{"formula": "Zr3Au2In", "sg": "P4/mmm", "case": "neutral In vacancy, 24-atom cell, from the pure elements", "xc": "DFT (PBEsol)", "defect formation energy [eV]": 2.85}
{"formula": "ScGe₃", "sg": "Cmcm, #63", "case": "neutral B in an interstitial position (Bᵢ), 32-atom host supercell, Sc-rich regime", "xc": "r2SCAN+D3(BJ)", "remark": "doubtful: it includes the strain energy of another functional's geometry", "defect formation energy [eV]": 1.33}
{"formula": "SnCuAg₂Se₄", "sg": "I-4, #82", "case": "Au incorporated on the Cu sublattice (Au_Cu), substituted fraction x = 1/4", "xc": "r2SCAN meta-GGA", "unit cell dimension a [Å]": 5.967, "length of lattice vector c [Å]": 11.62, "mean dopant-site bond length (CN = 4) [Å]": 2.560, "relative change in mean atomic volume [%]": 1.494}
{"formula": "WRu2Zn", "sg": "Fm-3m", "case": "(110) surface, 4.3 Å film", "xc": "r2SCAN+SOC", "work function Φ [eV]": 4.88}
{"formula": "Ni₃Pd₄Co₅", "sg": "Cm, #8", "case": "neutral Ni vacancy defect (Vac_Ni) (site 1 of 3), supercell size: 36 atoms", "xc": "DFT (PBEsol)", "average DOS within approximately ±0.4 eV of the Fermi level [states/eV per atom]": 1.150, "spin polarization P close to the Fermi level [%]": -67.37, "net spin magnetisation per cell [μ_B]": 36.69, "largest on-site spin moment [μ_B]": 1.930}
{"formula": "ScNaS₂(11-20) surface", "sg": "R-3m, #166", "case": "3.7 Å thick film", "xc": "HSE06 hybrid DFT", "computed energy gap [eV]": 3.93}
{"formula": "Ti₂CSb(10-10) surface", "sg": "P6₃/mmc, #194", "case": "5.6 Å thick film", "xc": "r2SCAN meta-GGA", "average DOS within approximately ±0.2 eV of the Fermi level [states/eV per atom]": 0.772}
{"formula": "Ta₃Ti₃GeSi₂", "sg": "P-62m, #189", "xc": "DFT (PBEsol)", "incompressibility [GPa]": 188}